Calculated properties

4H-silicon carbide in P63mc, No. 186, B–C defect pair (B_Si–C_i), 4H polytype, charge 0, spin 1/2, on the hexagonal site of Si, about Cs symmetry, nucleus: Si with 4 C at 1.86 to 1.89 Å, 2.65 Å from the atom with the most spin, mean of 2 alike
functional: HSE06
local spin population from Voronoi analysis: 0.032 electrons
spin-up minus spin-down s occupation in the atom's PAW sphere: 0.008 electrons
p contribution to the site's PAW-sphere spin magnetisation: 0.008 electrons
d-orbital spin population in the atom's PAW sphere: 0.005 electrons

sinoite (disilicon dinitride oxide), Si-site Fe (Fe_Si), charge +1, spin 3/2, about C1 symmetry, nucleus: Si with 1 O at 1.61 Å and 3 N at 1.71 to 1.76 Å, 3.14 Å from the atom with the most spin
functional: DD-PBE0 on HSE06 geometries
remark: the ground state is unsure
local spin population from Voronoi analysis: 0.018 electrons

silicon, Sb–C defect pair (Sb_Si–C_i), charge 0, spin 1/2, about Cs symmetry, nucleus: Si with 4 Si at 2.34 to 2.36 Å, 5.69 Å from the atom with the most spin, mean of 2 alike
functional: PBEsol on HSE06 geometries
local spin population from Voronoi analysis: 0.011 electrons

quartz (silica) in P3221, No. 154, Ge–vacancy defect pair (Ge_Si–Va_O), charge -1, spin 1/2, about C1 symmetry, nucleus: Si with 4 O at 1.57 to 1.63 Å, 3.27 Å from the atom with the most spin
functional: DD-PBE0 on HSE06 geometries
remark: a lower, rearranged state exists
local spin population from Voronoi analysis: 0.010 electrons

monoclinic hafnium oxide, F–vacancy defect pair (F_O–Va_O), charge 0, spin 1/2, on the O site with 4 Hf at a mean 2.20 Å and the O site with 3 Hf at a mean 2.08 Å, about C1 symmetry, nucleus: Hf with 7 O at 2.04 to 2.27 Å, 3.57 Å from the atom with the most spin
functional: DD-PBE0 on HSE06 geometries
local spin population from Voronoi analysis: 0.007 electrons

beta-silicon nitride, C–O defect pair (C_Si–O_N), charge 0, spin 1/2, on the N site with 3 Si at a mean 1.73 Å, about Cs symmetry, nucleus: Si with 4 N at 1.73 to 1.78 Å, 2.9 Å from the atom with the most spin, mean of 2 alike
functional: PBEsol on HSE06 geometries
local spin population from Voronoi analysis: 0.030 electrons